Calculated properties

compound, functional, remark, result
amorphous Ge62Nb26Hf12 oxide, r2SCAN with HSE06's shift, a learned potential made the glass, calculated Tauc bandgap Eg 4.674 eV; refractive index at 633 nm 1.840
a-Si0.79P0.21Ox, r2SCAN with HSE06's shift, a learned potential made the glass, calculated Tauc bandgap Eg 7.885 eV; refractive index at 633 nm 1.495
amorphous Si34Ge26Te40, r2SCAN with HSE06's shift, "a learned potential made the glass; this method failed a lab check: Tauc gap, between like materials", calculated Tauc bandgap Eg 0.684 eV
a-ZrTiHfOx (Zr:Ti:Hf = 67:21:12), r2SCAN with HSE06's shift, a learned potential made the glass, calculated Tauc bandgap Eg 4.546 eV; refractive index at 633 nm 2.210
a-Nb0.48Hf0.3Ta0.14Ti0.08Ox, r2SCAN with HSE06's shift, a learned potential made the glass, calculated Tauc bandgap Eg 4.315 eV; refractive index at 633 nm 2.096
amorphous silicon-selenium (50 at.% Si and 50 at.% Se), r2SCAN with HSE06's shift, "a learned potential made the glass; this method failed a lab check: Tauc gap, between like materials", calculated Tauc bandgap Eg 1.872 eV
a-B0.6Al0.27Ge0.08P0.05Ox, r2SCAN with HSE06's shift, a learned potential made the glass, calculated Tauc bandgap Eg 6.157 eV; refractive index at 633 nm 1.536
a-Sb0.49Se0.2Te0.17Ge0.14, r2SCAN with HSE06's shift, "a learned potential made the glass; this method failed a lab check: Tauc gap, between like materials", calculated Tauc bandgap Eg 0.260 eV